First-principles data

formula; symmetry; case; method; largest host-atom relaxation distance [Å]
InAl3N3As; P3m1; neutral As-on-Al antisite (next to 1 N), under +3% of biaxial strain in the (0001) plane (on the ordered crystal's own axes), 32-atom cell; PBEsol; 1.235
cubic Pt; Fm-3m, cubic; neutral Hᵢ, cell size N_atoms = 27; r²SCAN; 0.034